DD-RSH-CAM run on sodalite-type Ca4Al6O13, Fe_Al defect, 1 in 12 finished: computed width of the largest electronic gap close to EF = 7.894 eV, computed occupied-unoccupied gap = 7.894 eV, total spin moment per cell = 5 μB, maximum site-projected spin moment = 4.288 μB
HSE06 run on Al1 Cu2 Ga1 O4 (#44) (remark: doubtful: it includes the strain energy of another functional's geometry) finished: E_mix (ref. CuAlO2 and CuGaO2, both P63/mmc) = 8.250 meV/atom
BEEF-vdW run on MgPtAl5 (P4/mmm), Pb substituting for Al (11-fold site), 1 in 20 (remark: doubtful: it includes the strain energy of another functional's geometry) finished: ΔE_sub = 1.49 eV
rVV10 run on F7 In3 Se1 (#156) (remark: without LO-TO splitting) finished: ω_max(Γ) = 417 1/cm
SCAN+rVV10 run on Ag1 Au1 Ca1 Ge1 S4 (#5) (remark: doubtful: it includes the strain energy of another functional's geometry) finished: E_mix (ref. CaAg2GeS4 and CaAu2GeS4, both I222) = 6.162 meV/atom
LDA run on L10 CoNi (P4/mmm) finished: magnetic moment = 1.12 Bohr magnetons per atom; vs experiment: Co0.5Ni0.5 (alloy, fcc, Fm-3m): saturation moment per atom = 1.173 μB (298 K)
PBEsol run on Co3 Ni2 Pt3 (#71) finished: electronic density of states near the Fermi level (within about 0.2 eV) = 1.210 states/eV per atom, spin polarization ratio near the Fermi energy = -69.09 %, maximum site-projected spin moment = 1.863 μB
r2SCAN run on As1 B3 N2 (#119), neutral N_i defect, 30-atom cell finished: maximum atomic displacement in the host lattice = 0.674 Å
PBEsol run on rutile-type IrO2, Ga_Ir defect, 1 in 8 finished: electronic density of states near the Fermi level (within about 0.4 eV) = 0.450 states/eV per atom
SevenNet-0 (machine-learned potential) run on Al3 F18 Gd1 La2 (#71) finished: volume = 17.5 A^3/atom
SevenNet-l3i5 (machine-learned potential) run on Al6 Mo1 Ti1 (#123), Hg_Al defect (next to 8 Al and 4 Ti), 1 in 24 finished: ΔE_sub = 1.24 eV
HSE12s run on Zr3PtCu2Al3 (P-62m), (10-10) surface, 17.0 Å film finished: E_vac − EF = 3.22 eV
HSE06 run on Ag1 F2 Na1 (100) surface (#12), 8.2 Å film finished: computed band gap = 3.69 eV
LDA run on Al3 Ga1 In3 P7 (#44), Pb_In defect (site 1 of 3), 1 in 6 finished: computed width of the largest electronic gap close to EF = 0.550 eV, computed occupied-unoccupied gap = 0.000 eV
optB88-vdW run on Bi1 Pd1 Te1 (001) surface (#198), 6.6 Å film (remark: doubtful: it includes the strain energy of another functional's geometry) finished: surface formation energy = 0.56 J/m²
PBEsol run on Ga4 In1 Ir5 (#123) finished: lowest zone-center optical phonon frequency (negative if imaginary) = 35.86 1/cm
r2SCAN run on LaYSeS (R3m), Sc substituting for Y, 1 in 7 finished: ΔE_sub = 0.57 eV
r2SCAN run on In4AlP2Sb3 (P1), neutral Sb vacancy (site 3 of 3), 30-atom cell finished: avg. 1NN radial relaxation around the defect (+ outward, − inward) = -0.433 Å, maximum atomic displacement in the host lattice = 0.818 Å
r2SCAN run on Hf2ZrC3 (I4/mmm), (110) surface, 6.9 Å film finished: mean nearest-neighbour (NN) spacing = 2.271 Å, film thickness measured between the outermost atomic centers = 4.633 Å, shortest nearest-neighbor distance = 2.228 Å
PBEsol+DMFT run on C1 Fe1 Y1 (#131), Sr_Y defect, 1 in 8 finished: maximum long-time d-shell magnetic moment in the paramagnetic phase = 1.531 μB, largest instantaneous d-shell moment m_inst = 2.145 μB
SevenNet-0 (machine-learned potential) run on Cs1 P2 Ru2 (#139) finished: volume = 23.1 A^3/atom
SevenNet-l3i5 (machine-learned potential) run on Au1 Na1 Pb1 Se2 (#2), neutral Se_i defect, 30-atom cell, from the pure elements finished: ΔEf = 0.77 eV
PBEsol run on Al1 Ca1 H1 Si1 (11-20) surface (#156), 6.2 Å film finished: surface formation energy = 1.10 J/m²
r2SCAN+SOC run on Rh3 Ti5 (#123), Ta_Ti defect (site 1 of 3), 1 in 20 finished: electronic density of states near the Fermi level (within about 0.4 eV) = 0.796 states/eV per atom